At the HSE06+D3(BJ) level, W on Hf's site near the interface of amorphous HfO2 on monolayer WS2 (2.8 Å into the amorphous HfO2 from interface 1, at a site bonded to 6 O) (remark: one site in one model; one charge is only metastable; not converged with the cell's size; this method missed its lab check; includes rebonding) shows an optical (0 → +1) transition level above the monolayer WS2 VBM of 1.56 eV, a reorganisation energy released in charge state +1 after vertical charge transition from 0 of 1.40 eV and an offset ΔQ of the potential energy minima in the configuration coordinate diagram, +1/0 of 7.0 amu^½ Å.